NaYb₂F₇ (Cmm2, no. 35) by DFT (r2SCAN) => magnitude of the Yb spin magnetic moment with spin-orbit coupling 0.89 Bohr magnetons
SrCdInGa2 (I-4m2) by DFT (r2SCAN) => modulus of the gallium nuclear quadrupole coupling e²Qq/h 7.45 MHz, maximum gallium nuclear quadrupole resonance (NQR) frequency 4.01 MHz
Na2TlIrF8 (Cmmm) by DFT (r2SCAN) => heat of formation -2.21 eV/atom
GdBe2B4O8(BO3) (Pna21) by DFT (r2SCAN) => mean atomic spin moment of gadolinium including its induced spin density 7 Bohr magnetons
YbCo₂Ge₂ (I4/mmm, no. 139) by DFT (r2SCAN) => D(EF) 0.62 per eV per atom
CaLaPt₈Ga₂ (P6/mmm, no. 191) by DFT (r2SCAN) => average partial charge on calcium by Bader partitioning 1.49 e, average partial charge on lanthanum by Bader partitioning 1.80 e, average partial charge on platinum by Bader partitioning -0.58 e, average partial charge on gallium by Bader partitioning 0.69 e
Mn (I4/mmm, no. 139) by DFT (r2SCAN) => bare Drude plasma energy 5.94 eV, lowest volume plasmon energy Ep 6.32 eV, total solar absorptance of an opaque surface 47 %, visible light transmittance of a 10 nm film 44 %, avg. Im ε_inter for λ from 800 to 2500 nm 4.7
Sc₂TiRh₅Si₂ (P4/mbm, no. 127) by DFT (r2SCAN) => shortest Rh–Si bond length 2.38 Å, shortest Sc–Si bond length 2.67 Å, shortest Ti–Rh bond length 2.69 Å
CeMnBr₆ (P3̄1m, no. 162) by r²SCAN+U+rVV10 => EFG tensor eigenvalue Vzz for Mn -0.64 ×10²¹ V/m², η of the EFG at Mn 0.00, modulus of the manganese nuclear quadrupole coupling e²Qq/h 5.15 MHz, maximum manganese nuclear quadrupole resonance (NQR) frequency 1.54 MHz, EFG tensor eigenvalue Vzz for Br -13.1 ×10²¹ V/m², η of the EFG at Br 0.74
Mg₂NiSbO₆ (P2₁/m, no. 11) by r²SCAN+U => elastic constant C11 255 GPa, elastic constant C12 90.1 GPa, elastic constant C13 101 GPa, elastic constant C22 299 GPa, elastic constant C23 109 GPa, elastic constant C33 343 GPa
Mg₂InPN₄ (Pmn2₁, no. 31) by hybrid DFT (HSE06) => computed VBM–CBM gap 3.21 eV
Sc2Co3Ru (R-3m) by DFT (r2SCAN) => EFG tensor eigenvalue Vzz for Sc 0.84 ×10²¹ V/m², η of the EFG at Sc 0.00, modulus of the scandium nuclear quadrupole coupling e²Qq/h 4.45 MHz, maximum scandium nuclear quadrupole resonance (NQR) frequency 0.954 MHz, EFG tensor eigenvalue Vzz for Co -4.71 ×10²¹ V/m², η of the EFG at Co 0.23
GdPb3 (Pm-3m) by DFT (r2SCAN) => real part ε1 of the complex permittivity for 633 nm light -18, imaginary permittivity ε″ at 633 nm 22
Gd₅O₄(SeO₃)₂Br₃ (C2/m, no. 12) by DFT (r2SCAN) => average partial charge on gadolinium by Bader partitioning 2.17 e, average partial charge on selenium by Bader partitioning 2.11 e, average partial charge on bromine by Bader partitioning -0.73 e, average partial charge on oxygen by Bader partitioning -1.29 e
BaMn₂PN (Cmcm, no. 63) by DFT (r2SCAN) => modulus of the nitrogen nuclear quadrupole coupling e²Qq/h 0.063 MHz, maximum nitrogen nuclear quadrupole resonance (NQR) frequency 0.049 MHz
CF-type CaAl₂O₄ by DFT (r2SCAN) => me*[010] 0.47 m₀, me*[001] 1.4 m₀, electron effective mass along [100] 2.2 m₀